Simulation summary

Calculations on a Sc-on-Zr substitution in tetragonal PdTiZr in P4/nmm (1/8 substitution) with r2SCAN yield a lattice constant a of 3.188 Å, a lattice constant c of 10.61 Å, a mean distance from the doped site to its 13 nearest neighbours of 3.092 Å and a change in volume per atom of -0.165 %.
Calculations on tetragonal IrRuO4 in I41md with MS-B86bl yield a density of states within about 0.4 eV of the Fermi level of 0.446 states/eV per atom.
With PBEsol, we obtain for tetragonal Au8TaSc in P4/m a volume of 17.0 Å³ per atom.
With HSE06, we obtain for the (10-10) trigonal Ni3Pt2Co surface in P-3m1 (film 9.1 angstroms in thickness) (remark: doubtful: the run may have ended in a false, metastable or unconverged electronic or spin state) a largest spin moment on one atom of 2.397 μB.
Calculations on tetragonal AgTaHf in P4/nmm with LDA yield a density of states within about 0.2 eV of the Fermi level of 0.859 states/eV per atom.
With MACE-MPA-0 (machine-learned potential), we obtain for rhombohedral Co6Nb2Ta5 in R-3m an elastic constant C44 of 65.85 GPa, a Poisson's ratio (Hill average) of 0.341, a longitudinal speed of sound in a polycrystal of 5.222 km/s, a transverse speed of sound in a polycrystal of 2.565 km/s and an elastic Debye temperature of 352.1 K.
With PBEsol, we obtain for Sr2RuNbO6 in Fm-3m a density of states within about 0.4 eV of the Fermi level of 0.364 states/eV per atom, a spin polarisation near the Fermi level of -26.99 % and a largest spin moment on one atom of 0.561 μB.
With HSE06, we obtain for the (0 0 1) orthorhombic GaCsBr4 surface in Pnma (film 10.0 angstroms in thickness) a surface energy of 0.03 J/m².
With PBEsol, we obtain for an Ir-on-Rh substitution (9-fold site) in hexagonal SnRhZr in P-62c (1/12 substitution) a density of states within about 0.4 eV of the Fermi level of 0.413 states/eV per atom.
Calculations on a Li-on-Co substitution in gamma′-Co3Ti (1/24 substitution) with r2SCAN (remark: doubtful) yield a density of states within about 0.4 eV of the Fermi level of 0.682 states/eV per atom, a spin polarisation near the Fermi level of -85.86 %, a net spin moment of the cell of 20.2 μB and a largest spin moment on one atom of 1.421 μB.
With HSEsol, we obtain for a neutral vacant O site in tetragonal AlSr3O4H in I4/mcm (cell size N_atoms = 36) a calculated widest gap near the Fermi level of 3.025 eV and a calculated gap between filled and empty levels of 3.025 eV.
Calculations on the (11-20) surface of delafossite ScCuO2 in R-3m (9.6 Å film) with vdW-DF3-opt2 yield an ionization potential of 4.72 eV.
With vdW-DF-C09, we obtain for orthorhombic PbBaO2 in Pmc21 (remark: doubtful) a mean electron effective mass of 0.57 electron masses.
Calculations on Ba2LaZrO6 in C2/m with r2SCAN yield a density of states within about 0.4 eV of the Fermi level of 0.904 states/eV per atom.
With LAK, we obtain for monoclinic Mg3SrBa4Si4 in Pm (remark: doubtful: it includes the strain energy of another functional's geometry) a formation energy of -0.33 eV per atom.
Calculations on the (010) surface of Sc2In2GaN5 in Immm (9.1 Å film) with optB88-vdW (remark: doubtful: it includes the strain energy of another functional's geometry) yield a surface energy of 1.04 J/m².
With r2SCAN, we obtain for neutral Sc on the vanadium site in tetragonal Ga4V2Sc in I4/mmm (cell size N_atoms = 28) (remark: doubtful) a mean outward shift of the defect site's first shell of neighbours of 0.065 Å and a largest shift of a host atom of 0.077 Å.
Calculations on a Na-on-Hf substitution in monoclinic HfGeO4 in C2/c (1/4 substitution) with HSE06 yield a substitution energy of 13.32 eV.
Calculations on hexagonal NiCoRu2 in P-6m2 with OFR2 (remark: doubtful: it includes the strain energy of another functional's geometry) yield a formation energy of 0.15 eV per atom.
Calculations on the (1 0 0) orthorhombic Ag3PSe4 surface in Pmn21 (film 7.8 angstroms in thickness) with r2SCAN yield an ionization potential of 5.65 eV.
Calculations on the (1 0 1) tetragonal Al2Cu4Y surface in I4/mmm (film 11.9 angstroms in thickness) with HISS (remark: doubtful: it includes the strain energy of another functional's geometry) yield a surface energy of 1.52 J/m².
Calculations on a Pb-on-Sb substitution (4-fold site) in orthorhombic PdIrLaSb2 in Cmme (1/12 substitution) with mBEEF (remark: doubtful: it includes the strain energy of another functional's geometry) yield a substitution energy of 1.20 eV.
With TM, we obtain for the (11-20) rhombohedral Cu2MgBa surface in R-3m (film 4.5 angstroms in thickness) (remark: doubtful) a density of states within about 0.2 eV of the Fermi level of 0.409 states/eV per atom.
With MACE-MPA-0 (machine-learned potential), we obtain for Au substituting for Pt in BaSrPt in F-43m (1 in 8) a substitution energy of 0.34 eV.